* a-In-Sn-O (In:Sn = 1:1) containing an H_i defect: DFT-HSE06 (remark: a learned potential made the glass; not checked against measurements) σ of the lowest one-hop proton barrier to another O over sites, charge +1 0.37 eV
* substitutional fluorine impurity (F_O) in amorphous InGaZnO₄ prepared by melt quenching at 3 K/ps: DFT-r2SCAN (remark: a learned potential made the glass; not checked against measurements; a lower hop is often missed; one hop doesn't show how mobile it is) standard deviation over sites of the lowest single-hop barrier for F migration, charge +1 0.71 eV
* oxygen vacancy in amorphous In–La–O (In:La = 5:1): HISS (remark: a learned potential made the glass; not checked against measurements) σ(E_m,min) over sites, single vacancy hop, q = +2 0.32 eV
* a-Ga-Zn-O (Ga:Zn = 1:1) containing an O_i defect: DD-PBE0 (remark: a learned potential made the glass; not checked against measurements; it may sooner change its charge at most sites; a lower hop is often missed) standard deviation over sites of the lowest single-hop barrier (charge 0, the O-O bond passes to another pair of O) 0.19 eV
* F at an interstitial site in amorphous In-Ga-Zn oxide (In:Ga:Zn = 1:3:6 at. ratio): DD-PBE0 (remark: a learned potential made the glass; not checked against measurements; a lower hop is often missed; one hop doesn't show how mobile it is) standard deviation over sites of the lowest single-hop barrier for F migration, charge -1 0.48 eV
* O-site Cl dopant in amorphous InGaZnO (In/Ga/Zn = 5/1/3): HISS (remark: a learned potential made the glass; not checked against measurements; a lower hop is often missed; one hop doesn't show how mobile it is) standard deviation over sites of the lowest single-hop barrier for Cl migration, charge +1 0.85 eV
* H at an interstitial site in amorphous Al-Sn-Zn oxide (Al:Sn:Zn = 1:2:4 at. ratio): DFT-r2SCAN (remark: a learned potential made the glass; not checked against measurements; in r2SCAN it would probably ionise first at some sites) site-to-site variation (standard deviation) of the lowest single-step migration energy, H moving among metals at charge -1 0.37 eV